* TaN (P-62m), dissolved Cd, rich limits set by the pure elements or spontaneous vacancies, ignoring other compounds: optB86b-vdW on r2SCAN geometries (remark: the same calculation in r2SCAN missed its lab check; may not be converged with the cell's size; this route is in doubt) equilibrium activation energy Q for diffusion via Ta vacancies in the Ta-rich limit, measured from its lowest-energy site 7.32 eV, activation energy for Ta-vacancy-mediated diffusion at equilibrium under N-rich conditions, referenced to the most stable site 4.64 eV
* tantalum carbide (Fm-3m, cubic), Fe dissolved, Δμi ≤ 0 and vacancy E_f ≥ 0 as the only bounds on the rich limits, no limits from other compounds: RPBE on r2SCAN geometries (remark: the same calculation in r2SCAN missed its lab check) equilibrium activation energy Q for diffusion via Ta vacancies in the Ta-rich limit, measured from its lowest-energy site 6.69 eV, activation energy for C-vacancy-mediated diffusion at equilibrium under Ta-rich conditions, referenced to the most stable site 3.59 eV, activation energy for Ta-vacancy-mediated diffusion at equilibrium under C-rich conditions, referenced to the most stable site 6.27 eV, equilibrium activation energy Q for diffusion via C vacancies in the C-rich limit, measured from its lowest-energy site 4.83 eV